Calculated properties

[HSE06] Ga4Al2N3AsP2 (R3, no. 146) (remark: doubtful: it includes the strain energy of another functional's geometry): ΔE_mix vs. R3 Ga4Al2N3P3 and R3 Ga4Al2N3As3 = 2.793 meV/atom